Calculated properties

* HfPd5Cu2(100) slab (I4/mmm, #139), 4.0 Å film: PET-OMat-S (machine-learned potential) γ_surf 1.61 J m-2
* CsGaBiH(11-20) slab (P3m1, #156), 13.6 Å film: AM05 (remark: doubtful: it includes the strain energy of another functional's geometry) γ_surf 0.30 J m-2
* Ta3Te4(0001) slab (P63/m, #176), 5.3 Å film: DFT-r2SCAN γ_surf 0.69 J m-2
* ZrTiGe(001) slab (I4/mmm, #139), 7.4 Å film: HISS (remark: doubtful: it includes the strain energy of another functional's geometry) γ_surf 1.77 J m-2
* RuCo6(10-11) slab (R-3, #148), 8.3 Å film: DFT-r2SCAN γ_surf 2.68 J m-2
* Ti2Ga3 (P4/m), (110) surface, 13.2 Å film: PET-OMat-S (machine-learned potential) γ_surf 1.83 J m-2
* ScHf2Si2(100) slab (P4/mbm, #127), 3.5 Å film: DFT-HSE06 (remark: doubtful: it includes the strain energy of another functional's geometry) γ_surf 2.27 J m-2
* CaNi4Sn2(101) slab (I4/mcm, #140), 10.9 Å film: HSEsol (remark: doubtful: it includes the strain energy of another functional's geometry) γ_surf 1.50 J m-2
* ScZr5Ru4(110) slab (P4/mmm, #123), 9.2 Å film: SG4 (remark: doubtful: it includes the strain energy of another functional's geometry) γ_surf 1.99 J m-2
* Mg4ZnSe5(11-20) slab (R3m, #160), 8.3 Å film: N12-SX (remark: doubtful: it includes the strain energy of another functional's geometry) γ_surf 0.44 J m-2
* Sr2CaIr (Pnma), (010) surface, 14.5 Å film: vdW-DF3-opt1 (remark: doubtful: it includes the strain energy of another functional's geometry) γ_surf 0.51 J m-2
* HfZr4Zn(101) slab (P4/mmm, #123), 12.2 Å film: DFT-HSE06 (remark: doubtful: it includes the strain energy of another functional's geometry) γ_surf 1.82 J m-2
* CsK2At3(10-10) slab (P-3m1, #164), 18.1 Å film: DFT-HSE06 γ_surf 0.22 J m-2
* InGa2AlO6(001) slab (C2/c, #15), 10.4 Å film: r²SCAN+rVV10 (remark: doubtful: it includes the strain energy of another functional's geometry) γ_surf 1.70 J m-2
* zinc metavanadate (ZnV2O6) (Amm2, #38), (110) surface, 3.7 Å film: vdW-DF-cx (remark: doubtful: it includes the strain energy of another functional's geometry) γ_surf 0.39 J m-2
* Pd5Zn2Si(100) slab (Pbam, #55), 10.7 Å film: DFT-PBEsol γ_surf 1.60 J m-2